DFT results

We ran r2SCAN+SOC on Sn incorporated on the Ti sublattice (site 1 of 2) in Ti3C2O in C2/m (1 in every 18 substituted) and found that its density of states within about 0.4 eV of the Fermi level is 0.332 states/eV per atom.
We ran DFT (PBEsol) on As substituting for Ge (next to 4 Ni, 4 Pd and 1 Ti) in TiPdNi2Ge2 in P4mm (1 in 8) and found that its density of states within about 0.4 eV of the Fermi level is 0.906 states/eV per atom, its net spin moment of the cell is 0.000 μB and its largest spin moment on one atom is 0.000 μB.
When intermetallic TaNb3Ru12 in Im-3m is calculated with HSE06 hybrid DFT, the density of states within about 0.4 eV of the Fermi level is 0.846 states/eV per atom, the shear modulus (Hill average) is 146.4 GPa, the Young's modulus (Hill average) is 378.9 GPa, the highest zone-centre vibration of the computed cell is 211.8 cm⁻¹, the energy of mixing from NbRu3 and TaRu3 in the Pm-3m structure is -0.513 meV/atom and the Poisson's ratio (Hill average) is 0.294.
We ran rev-vdW-DF2 on InSn3Te4 (indium tin telluride) in P4/mmm and found that its density of states within about 0.4 eV of the Fermi level is 0.261 states/eV per atom.
We ran r2SCAN meta-GGA on a neutral Cu interstitial in Cd2SnGeAs4 in I-42m (32-atom simulation cell) and found that its density of states within about 0.4 eV of the Fermi level is 0.129 states/eV per atom.
We ran BEEF-vdW on intermetallic RhAu2Bi4 in C2/m and found that its density of states within about 0.4 eV of the Fermi level is 0.479 states/eV per atom.
When Ir substituting for Mg in Mg2VO4 in Fd-3m (1 in 8) is calculated with DFT-LDA, the density of states within about 0.4 eV of the Fermi level is 0.365 states/eV per atom, the spin polarisation near the Fermi level is 83.77 %, the net spin moment of the cell is 5.005 μB and the largest spin moment on one atom is 1.119 μB.
When Zr substituting for Nb (site 1 of 2) in Nb4ZnAlC2 in P-6m2 (1 in 16) is calculated with DFT (PBEsol), the density of states within about 0.4 eV of the Fermi level is 0.420 states/eV per atom.
When a neutral N interstitial in Au4InP10 (gold indium phosphide) in R3m (30-atom simulation cell) is calculated with r2SCAN-L, the density of states within about 0.4 eV of the Fermi level is 0.239 states/eV per atom.
We ran DFT (PBEsol) on intermetallic PdNi3In6 in P3m1 and found that its density of states within about 0.4 eV of the Fermi level is 0.333 states/eV per atom.
We ran HISS on Pt incorporated on the Ir sublattice in intermetallic Y2IrPd3Ga4 in P-4m2 (1 in every 4 substituted) and found that its density of states within about 0.4 eV of the Fermi level is 0.406 states/eV per atom.
We ran DFT (PBEsol) on Y incorporated on the La sublattice in intermetallic LaPt2Ag3 in P6/mmm (1 in every 6 substituted) and found that its density of states within about 0.4 eV of the Fermi level is 0.342 states/eV per atom.